Computed values

According to DFT (LDA), Pb2HfSnO6 in No. 107 has a hole eff. mass (directional harmonic avg.) of 0.660 mₑ.